When LaNi5P3 [Cmcm, no. 63] (r2SCAN structure, axes a < c < b) is calculated with HSE06 + Boltzmann transport with a constant relaxation time (remark: the same calculation in r2SCAN missed its lab check on Hall coefficients for a constant mean free path), the ordinary low-field Hall coefficient RH for B ∥ a at 295 K (negative for electrons) is 3.02 ×10⁻¹⁰ m³/C, the low-field ordinary Hall constant at 295 K for a field applied along the b direction (positive if hole-like) is 1.70 ×10⁻¹⁰ m³/C, the ordinary weak-field Hall coefficient at 295 K with the field along the c axis (negative for electron-like carriers) is 2.52 ×10⁻¹⁰ m³/C and the directional mean of the ordinary Hall coefficient for ωcτ ≪ 1 at 295 K (RH < 0 for electrons) is 2.41 ×10⁻¹⁰ m³/C. We ran r2SCAN on HSE06 geometries on the F_O–F_i center in alpha-quartz SiO2 [P3_221, no. 154] (charge -1, spin 1/2, about C1 symmetry, nucleus: Si with 3 O at 1.63 to 1.65 Å, with the most spin) (remark: this charge is never the stable one) and found that its net spin within the atom's Voronoi cell is 0.567 electrons. We ran rev-vdW-DF2//r2SCAN+rVV10 on the etch step (*N)2SiF2 + HF(g) + NH3(g) → (*N)SiF3 + *NH + NH3(g) (HF breaking the Si-N back bond, with NH3 as the proton's relay; once the site has reacted with 1 HF; the site also has a dative bond to *NH2) on β-Si3N4(0001) with 6.0 × 10¹⁴ OH/cm² and 6.0 × 10¹⁴ NH/cm² (1.50 nm² cell) (remark: r2SCAN+rVV10 missed its lab check on barriers; a higher saddle may lie on the way; a lower path may exist; the saddle covers only a later part of the step; the saddle covers only part of the step; the surface is metastable, as it has a lower form) and found that its activation energy of the reverse reaction starting from the adsorbed products is 1.25 eV. We ran r2SCAN+rVV10//rev-vdW-DF2 on AlF/Ru(0001) (remark: the same calculation in rev-vdW-DF2 missed its lab check) and found that its adsorption energy E_ads (negative = bound) is -3.41 eV and its formation energy referenced to solid Al and gas-phase HF and H2 is -2.96 eV. We ran r2SCAN on an In atom (neighbours O at 2.09, 2.16, 2.23, 2.25, 2.26 and 2.28 Å; nearest metal Ga at 3.09 Å; 4.36 Å from the defect) at an O vacancy (charge +1; the missing O was bonded to 1 In and 2 Ga; nearest metals Ga at 1.9 Å, In at 2.6 Å, Ga at 2.8 Å, In at 3.2 Å and Ga at 3.5 Å) in a-In–Ga–Zn–O with cation ratio In:Ga:Zn = 2:3:1 (remark: a learned potential made the glass; it may ionize in a larger cell; this form is never the stable one in HSE06) and found that its l = 0 component of the spin population in the atom's PAW augmentation sphere is 0.006 electrons, its α minus β p-electron population in the atom's PAW sphere is 0.000 electrons and its net spin of d character in the atom's projector augmented-wave sphere is 0.000 electrons. We ran HSE06 on Ge_Se in 2H-MoSe2 and found that its (0/1-) thermodynamic transition level above the valence band edge is 0.52 eV, its (0/1-) thermodynamic transition level below the conduction band edge is 0.90 eV, its (1-/2-) thermodynamic transition level above the valence band edge is 1.11 eV and its (1-/2-) thermodynamic transition level below the conduction band edge is 0.31 eV. We ran B2GP-PLYP-D3(BJ)//ωB97X-D3(BJ) on gas-phase FCO⁺ formation via e⁻ + C2F5COF → C2F5 + FCO⁺ + 2e⁻ (parent molecule: pentafluoropropionyl fluoride) (remark: this method's mean absolute error is over its lab check's limit) and found that its Eth (thermochemical, 0 K) is 12.92 eV. We ran HSE06 on Rh_i in wurtzite GaN [P6_3mc, no. 186] (net spin 1 μB at charge 0 and 0 μB at charge -1, in a metastable form at charge 0) (remark: from an extrapolated curve; such barriers missed their lab check, and real ones can be far lower) and found that its classical barrier to hole trapping by the defect in charge state -1, from configuration-coordinate curves is 1.79 eV. We ran scalar-relativistic ωB97M-V on the isolated neutral In–Hf diatomic system (lowest electronic state found, head-on collision, by centre-of-mass energy) (remark: not checked against measurements) and found that its internuclear separation at closest approach for E = 300 eV is 0.971 Å, its internuclear separation at closest approach for E = 1000 eV is 0.731 Å and its internuclear separation at closest approach for E = 3000 eV is 0.538 Å. When a Ta atom (bonded to 5 I) of gaseous tantalum pentaiodide (TaI5) (isolated molecule) is calculated with HSE06 ΔSCF on r2SCAN+rVV10 geometries (remark: its lab check passed, but lacked some of these elements; less sure for a transition metal in a compound), the Ta 4f7/2 chemical shift referenced to the tantalum atom bonded to 5 Cl in the free TaCl5 molecule is -1.60 eV. When an O atom (neighbours Ga at 1.93 Å (which has 5 O), Zn at 1.96 Å (4 O), Zn at 2.02 Å (4 O), In at 2.20 Å (4 O); 3.29 Å from the defect) at an O vacancy holding one H (charge -1; as H on metal; the missing O was bonded to 3 In; nearest metals In at 1.8 Å, In at 2.0 Å, In at 2.5 Å, Zn at 2.6 Å and In at 3.6 Å) in amorphous In-Ga-Zn oxide (In:Ga:Zn = 3:1:1) is calculated with HSE06 ΔSCF on r2SCAN geometries (remark: not checked against measurements; a learned potential made the glass; metals trap two of the electrons, and in HSE06 such forms are almost never as stable as charge +1; without the cell's charged background, about 0.2 eV higher per unit of positive charge), the O 1s core-level binding energy shift relative to the O average in the defect-free film is -0.55 eV. We ran ωB97M-V//ωB97X-D3(BJ) on gaseous CH2ClCHCl (remark: not checked against measurements) and found that its ionization energy (adiabatic) is 8.10 eV. When cobalt substituting for zinc at the 180-degree domain wall on (21-30) in wurtzite ZnO (an IDB* with a kink every 2½ cells, whose step moves those kinks, charge 0, one defect per 89 Å² of wall) is calculated with r2SCAN+rVV10 (remark: not checked against measurements), the barrier to the wall stepping through the defect in the more favorable direction is 0.541 eV, the energy barrier for the domain wall to step through the defect in the harder direction is 0.542 eV, the Ea for domain-wall motion past the defect (overall, easy direction) is 0.541 eV, the overall migration barrier of the domain wall past the defect in the harder direction is 0.545 eV and the barrier to domain-wall motion in the defect-free reference, same wall area is 0.491 eV. We ran r2SCAN+rVV10 on polar orthorhombic (Pca21) Hf0.5Zr0.5O2 with S on 3.12% of the anion sites (stress-free, one quasi-random Hf16Zr16O62S2 cell) and found that its mean atomic charge of Hf from Bader analysis is 2.71 e, its mean atomic charge of Zr from Bader analysis is 2.68 e, its mean atomic charge of O from Bader analysis is -1.35 e and its mean atomic charge of S from Bader analysis is -1.15 e. When Te-substituted HfO2 with the tetragonal P42/nmc structure and an Te cation fraction of 12.5% (stress-free, one quasi-random Hf28Te4O64 cell) is calculated with HSE06 (remark: not checked against measurements; the tetragonal cell is distorted, and is tetragonal only on average), the average high-frequency dielectric constant ε∞ is 4.51. When F_i in ceria (CeO2) [Fm-3m, no. 225] (with the pure elements as reservoirs) is calculated with HSE06 (remark: a lower state may be missing; not checked against measurements), the E_form (EF at midgap) is -0.88 eV, the defect charge state q (EF at midgap) is -1 e and the energy of formation for net charge -1 with the electron chemical potential at the VBM is 0.94 eV.